isolated neutral N–Bi atom pair, pair potential normalized to the Coulomb repulsion of the bare nuclei, lowest electronic state obtained
functional: scalar-relativistic r²SCAN
remark: not checked against measurements; lacks spin-orbit coupling, which matters here
screening function at an interatomic distance of 1.4 Å: 0.00136
screening function at an interatomic distance of 1.5 Å: 0.000546
screening function at an interatomic distance of 1.6 Å: 6.88e-06
screening function at an interatomic distance of 1.8 Å: -0.000515
screening function at an interatomic distance of 2 Å: -0.000616

isolated neutral Mg–S atom pair, pair potential normalized to the Coulomb repulsion of the bare nuclei, lowest electronic state obtained
functional: scalar-relativistic r²SCAN
remark: not checked against measurements
screening function at an interatomic distance of 0.4 Å: 0.135
screening function at an interatomic distance of 0.45 Å: 0.117
screening function at an interatomic distance of 0.5 Å: 0.0975
screening function at an interatomic distance of 0.6 Å: 0.0656
screening function at an interatomic distance of 0.7 Å: 0.0452
screening function at an interatomic distance of 0.8 Å: 0.0322

isolated neutral Li–Xe atom pair, pair potential normalized to the Coulomb repulsion of the bare nuclei, lowest electronic state obtained
functional: scalar-relativistic r²SCAN
remark: not checked against measurements
screening function at an interatomic distance of 0.35 Å: 0.143
screening function at an interatomic distance of 0.4 Å: 0.118
screening function at an interatomic distance of 0.45 Å: 0.0998
screening function at an interatomic distance of 0.5 Å: 0.0850
screening function at an interatomic distance of 0.6 Å: 0.0619
screening function at an interatomic distance of 0.7 Å: 0.0451

isolated neutral V–Cu atom pair, pair potential normalized to the Coulomb repulsion of the bare nuclei, lowest electronic state obtained
functional: scalar-relativistic r²SCAN
remark: not checked against measurements
screening function at an interatomic distance of 0.2 Å: 0.251
screening function at an interatomic distance of 0.25 Å: 0.190
screening function at an interatomic distance of 0.3 Å: 0.147
screening function at an interatomic distance of 0.35 Å: 0.117
screening function at an interatomic distance of 0.4 Å: 0.0950
screening function at an interatomic distance of 0.45 Å: 0.0757

isolated neutral Ni–W atom pair, pair potential normalized to the Coulomb repulsion of the bare nuclei, lowest electronic state obtained
functional: scalar-relativistic r²SCAN
remark: not checked against measurements
screening function at an interatomic distance of 0.8 Å: 0.0107
screening function at an interatomic distance of 0.9 Å: 0.00691

isolated neutral Ti–La atom pair, pair potential normalized to the Coulomb repulsion of the bare nuclei, lowest electronic state obtained
functional: scalar-relativistic r²SCAN
remark: not checked against measurements
screening function at an interatomic distance of 0.7 Å: 0.0240
screening function at an interatomic distance of 0.8 Å: 0.0172
screening function at an interatomic distance of 0.9 Å: 0.0125

isolated neutral Cd–Ba atom pair, pair potential normalized to the Coulomb repulsion of the bare nuclei, lowest electronic state obtained
functional: scalar-relativistic r²SCAN
remark: not checked against measurements
screening function at an interatomic distance of 2.4 Å: 0.000128
screening function at an interatomic distance of 2.6 Å: 7.48e-05
screening function at an interatomic distance of 2.8 Å: 3.55e-05
screening function at an interatomic distance of 3 Å: 1.34e-05
screening function at an interatomic distance of 3.25 Å: 1.91e-06
screening function at an interatomic distance of 3.5 Å: -8.46e-06

isolated neutral Br–Kr atom pair, pair potential normalized to the Coulomb repulsion of the bare nuclei, lowest electronic state obtained
functional: scalar-relativistic r²SCAN
remark: not checked against measurements
screening function at an interatomic distance of 0.7 Å: 0.0246
screening function at an interatomic distance of 0.8 Å: 0.0172
screening function at an interatomic distance of 0.9 Å: 0.0125
screening function at an interatomic distance of 1 Å: 0.00935
screening function at an interatomic distance of 1.1 Å: 0.00699
screening function at an interatomic distance of 1.2 Å: 0.00519

isolated neutral Li–Y atom pair, pair potential normalized to the Coulomb repulsion of the bare nuclei, lowest electronic state obtained
functional: scalar-relativistic r²SCAN
remark: not checked against measurements
screening function at an interatomic distance of 0.8 Å: 0.0346
screening function at an interatomic distance of 0.9 Å: 0.0261
screening function at an interatomic distance of 1 Å: 0.0195
screening function at an interatomic distance of 1.1 Å: 0.0144
screening function at an interatomic distance of 1.2 Å: 0.0105
screening function at an interatomic distance of 1.3 Å: 0.00765

an isolated pair of neutral Sn and Ta atoms, lowest electronic state found, the interaction energy over the bare nuclei's repulsion
functional: scalar-relativistic r²SCAN
remark: not checked against measurements
screening function at an interatomic distance of 0.4 Å: 0.0615
screening function at an interatomic distance of 0.45 Å: 0.0476
screening function at an interatomic distance of 0.5 Å: 0.0375
screening function at an interatomic distance of 0.6 Å: 0.0244
screening function at an interatomic distance of 0.7 Å: 0.0163
screening function at an interatomic distance of 0.8 Å: 0.0109

an isolated pair of neutral Ne and Zr atoms, lowest electronic state found, the interaction energy over the bare nuclei's repulsion
functional: scalar-relativistic r²SCAN
remark: not checked against measurements; r2SCAN's free Zr atom has a configuration that isn't the lowest in CCSD(T)
screening function at an interatomic distance of 1.4 Å: 0.00320
screening function at an interatomic distance of 1.5 Å: 0.00228
screening function at an interatomic distance of 1.6 Å: 0.00161
screening function at an interatomic distance of 1.8 Å: 0.000779
screening function at an interatomic distance of 2 Å: 0.000379
screening function at an interatomic distance of 2.2 Å: 0.000173

isolated neutral Ag–Lu atom pair, pair potential normalized to the Coulomb repulsion of the bare nuclei, lowest electronic state obtained
functional: scalar-relativistic r²SCAN
remark: not checked against measurements
screening function at an interatomic distance of 0.9 Å: 0.00711
screening function at an interatomic distance of 1 Å: 0.00480
screening function at an interatomic distance of 1.1 Å: 0.00329
screening function at an interatomic distance of 1.2 Å: 0.00228
screening function at an interatomic distance of 1.3 Å: 0.00158
screening function at an interatomic distance of 1.4 Å: 0.00109

isolated neutral K–V atom pair, pair potential normalized to the Coulomb repulsion of the bare nuclei, lowest electronic state obtained
functional: scalar-relativistic r²SCAN
remark: not checked against measurements; r2SCAN's free V atom has a configuration that isn't the lowest in CCSD(T)
screening function at an interatomic distance of 0.8 Å: 0.0237
screening function at an interatomic distance of 0.9 Å: 0.0168
screening function at an interatomic distance of 1 Å: 0.0125
screening function at an interatomic distance of 1.1 Å: 0.00916
screening function at an interatomic distance of 1.2 Å: 0.00674
screening function at an interatomic distance of 1.3 Å: 0.00492

an isolated pair of neutral N and Ne atoms, lowest electronic state found, the interaction energy over the bare nuclei's repulsion
functional: scalar-relativistic r²SCAN
remark: not checked against measurements
screening function at an interatomic distance of 0.07 Å: 0.637
screening function at an interatomic distance of 0.1 Å: 0.542
screening function at an interatomic distance of 0.125 Å: 0.476
screening function at an interatomic distance of 0.15 Å: 0.419
screening function at an interatomic distance of 0.2 Å: 0.334
screening function at an interatomic distance of 0.25 Å: 0.276

isolated neutral Cr–Se atom pair, pair potential normalized to the Coulomb repulsion of the bare nuclei, lowest electronic state obtained
functional: scalar-relativistic r²SCAN
remark: not checked against measurements
screening function at an interatomic distance of 1.2 Å: 0.00446
screening function at an interatomic distance of 1.3 Å: 0.00305
screening function at an interatomic distance of 1.4 Å: 0.00199
screening function at an interatomic distance of 1.5 Å: 0.00121
screening function at an interatomic distance of 1.6 Å: 0.000634
screening function at an interatomic distance of 1.8 Å: -7.66e-05

isolated neutral Ti–Fe atom pair, pair potential normalized to the Coulomb repulsion of the bare nuclei, lowest electronic state obtained
functional: scalar-relativistic r²SCAN
remark: not checked against measurements
screening function at an interatomic distance of 0.5 Å: 0.0635
screening function at an interatomic distance of 0.6 Å: 0.0385
screening function at an interatomic distance of 0.7 Å: 0.0235

isolated neutral Tc–Pd atom pair, pair potential normalized to the Coulomb repulsion of the bare nuclei, lowest electronic state obtained
functional: scalar-relativistic r²SCAN
remark: not checked against measurements
screening function at an interatomic distance of 0.3 Å: 0.122
screening function at an interatomic distance of 0.35 Å: 0.0977
screening function at an interatomic distance of 0.4 Å: 0.0768
screening function at an interatomic distance of 0.45 Å: 0.0612
screening function at an interatomic distance of 0.5 Å: 0.0499
screening function at an interatomic distance of 0.6 Å: 0.0342

an isolated pair of neutral Sb and Te atoms, lowest electronic state found, the interaction energy over the bare nuclei's repulsion
functional: scalar-relativistic r²SCAN
remark: not checked against measurements
screening function at an interatomic distance of 1.4 Å: 0.00214
screening function at an interatomic distance of 1.5 Å: 0.00154
screening function at an interatomic distance of 1.6 Å: 0.00109
screening function at an interatomic distance of 1.8 Å: 0.000471
screening function at an interatomic distance of 2 Å: 0.000117
screening function at an interatomic distance of 2.2 Å: -7.29e-05

isolated neutral Ga–Te atom pair, pair potential normalized to the Coulomb repulsion of the bare nuclei, lowest electronic state obtained
functional: scalar-relativistic r²SCAN
remark: not checked against measurements
screening function at an interatomic distance of 0.8 Å: 0.0161
screening function at an interatomic distance of 0.9 Å: 0.0110
screening function at an interatomic distance of 1 Å: 0.00752
screening function at an interatomic distance of 1.1 Å: 0.00517
screening function at an interatomic distance of 1.2 Å: 0.00359
screening function at an interatomic distance of 1.3 Å: 0.00250

isolated neutral Mo–Tl atom pair, pair potential normalized to the Coulomb repulsion of the bare nuclei, lowest electronic state obtained
functional: scalar-relativistic r²SCAN
remark: not checked against measurements; lacks spin-orbit coupling, which matters here
screening function at an interatomic distance of 1.1 Å: 0.00412
screening function at an interatomic distance of 1.2 Å: 0.00298
screening function at an interatomic distance of 1.3 Å: 0.00218
screening function at an interatomic distance of 1.4 Å: 0.00160
screening function at an interatomic distance of 1.5 Å: 0.00115
screening function at an interatomic distance of 1.6 Å: 0.000823

an isolated pair of neutral F and Ga atoms, lowest electronic state found, the interaction energy over the bare nuclei's repulsion
functional: scalar-relativistic r²SCAN
remark: not checked against measurements
screening function at an interatomic distance of 0.45 Å: 0.0839
screening function at an interatomic distance of 0.5 Å: 0.0678
screening function at an interatomic distance of 0.6 Å: 0.0457
screening function at an interatomic distance of 0.7 Å: 0.0318
screening function at an interatomic distance of 0.8 Å: 0.0221
screening function at an interatomic distance of 0.9 Å: 0.0145

isolated neutral K–Ba atom pair, pair potential normalized to the Coulomb repulsion of the bare nuclei, lowest electronic state obtained
functional: scalar-relativistic r²SCAN
remark: not checked against measurements
screening function at an interatomic distance of 3.25 Å: 3.77e-05
screening function at an interatomic distance of 3.5 Å: 2.22e-06
screening function at an interatomic distance of 3.75 Å: -2.26e-05

an isolated pair of neutral N and K atoms, lowest electronic state found, the interaction energy over the bare nuclei's repulsion
functional: scalar-relativistic r²SCAN
remark: not checked against measurements
screening function at an interatomic distance of 1.4 Å: 0.00303
screening function at an interatomic distance of 1.5 Å: 0.00233
screening function at an interatomic distance of 1.6 Å: 0.00185
screening function at an interatomic distance of 1.8 Å: 0.000456
screening function at an interatomic distance of 2 Å: -0.000622
screening function at an interatomic distance of 2.2 Å: -0.00115

isolated neutral Ca–Mo atom pair, pair potential normalized to the Coulomb repulsion of the bare nuclei, lowest electronic state obtained
functional: scalar-relativistic r²SCAN
remark: not checked against measurements
screening function at an interatomic distance of 0.25 Å: 0.184
screening function at an interatomic distance of 0.3 Å: 0.146
screening function at an interatomic distance of 0.35 Å: 0.117
screening function at an interatomic distance of 0.4 Å: 0.0928
screening function at an interatomic distance of 0.45 Å: 0.0748
screening function at an interatomic distance of 0.5 Å: 0.0613

isolated neutral Mn–Pb atom pair, pair potential normalized to the Coulomb repulsion of the bare nuclei, lowest electronic state obtained
functional: scalar-relativistic r²SCAN
remark: not checked against measurements; lacks spin-orbit coupling, which matters here
screening function at an interatomic distance of 1.6 Å: 0.000844
screening function at an interatomic distance of 1.8 Å: 0.000353
screening function at an interatomic distance of 2 Å: 8.37e-05
screening function at an interatomic distance of 2.2 Å: -5.89e-05
screening function at an interatomic distance of 2.4 Å: -0.000130

isolated neutral Na–La atom pair, pair potential normalized to the Coulomb repulsion of the bare nuclei, lowest electronic state obtained
functional: scalar-relativistic r²SCAN
remark: not checked against measurements
screening function at an interatomic distance of 0.2 Å: 0.239
screening function at an interatomic distance of 0.25 Å: 0.184
screening function at an interatomic distance of 0.3 Å: 0.146
screening function at an interatomic distance of 0.35 Å: 0.118
screening function at an interatomic distance of 0.4 Å: 0.0947
screening function at an interatomic distance of 0.45 Å: 0.0768

isolated neutral Br–Xe atom pair, pair potential normalized to the Coulomb repulsion of the bare nuclei, lowest electronic state obtained
functional: scalar-relativistic r²SCAN
remark: not checked against measurements
screening function at an interatomic distance of 0.7 Å: 0.0243
screening function at an interatomic distance of 0.8 Å: 0.0170
screening function at an interatomic distance of 0.9 Å: 0.0121
screening function at an interatomic distance of 1 Å: 0.00885
screening function at an interatomic distance of 1.1 Å: 0.00665
screening function at an interatomic distance of 1.2 Å: 0.00504

isolated neutral Re–Pt atom pair, pair potential normalized to the Coulomb repulsion of the bare nuclei, lowest electronic state obtained
functional: scalar-relativistic r²SCAN
remark: not checked against measurements
screening function at an interatomic distance of 1 Å: 0.00360

isolated neutral Na–Cl atom pair, pair potential normalized to the Coulomb repulsion of the bare nuclei, lowest electronic state obtained
functional: scalar-relativistic r²SCAN
remark: not checked against measurements
screening function at an interatomic distance of 0.125 Å: 0.445
screening function at an interatomic distance of 0.15 Å: 0.393
screening function at an interatomic distance of 0.2 Å: 0.307
screening function at an interatomic distance of 0.25 Å: 0.241
screening function at an interatomic distance of 0.3 Å: 0.193
screening function at an interatomic distance of 0.35 Å: 0.159

an isolated pair of neutral Ar and Sb atoms, lowest electronic state found, the interaction energy over the bare nuclei's repulsion
functional: scalar-relativistic r²SCAN
remark: not checked against measurements
screening function at an interatomic distance of 1.2 Å: 0.00702
screening function at an interatomic distance of 1.3 Å: 0.00526
screening function at an interatomic distance of 1.4 Å: 0.00390
screening function at an interatomic distance of 1.5 Å: 0.00288
screening function at an interatomic distance of 1.6 Å: 0.00213
screening function at an interatomic distance of 1.8 Å: 0.00118

isolated neutral H–Lu atom pair, pair potential normalized to the Coulomb repulsion of the bare nuclei, lowest electronic state obtained
functional: scalar-relativistic r²SCAN
remark: not checked against measurements
screening function at an interatomic distance of 0.7 Å: 0.0279
screening function at an interatomic distance of 0.8 Å: 0.0192
screening function at an interatomic distance of 0.9 Å: 0.0131
screening function at an interatomic distance of 1 Å: 0.00861
screening function at an interatomic distance of 1.1 Å: 0.00515
screening function at an interatomic distance of 1.2 Å: 0.00240

an isolated pair of neutral Cu and Pt atoms, lowest electronic state found, the interaction energy over the bare nuclei's repulsion
functional: scalar-relativistic r²SCAN
remark: not checked against measurements; lacks spin-orbit coupling, which matters here
screening function at an interatomic distance of 1 Å: 0.00498
screening function at an interatomic distance of 1.1 Å: 0.00338
screening function at an interatomic distance of 1.2 Å: 0.00227
screening function at an interatomic distance of 1.3 Å: 0.00151
screening function at an interatomic distance of 1.4 Å: 0.000970
screening function at an interatomic distance of 1.5 Å: 0.000591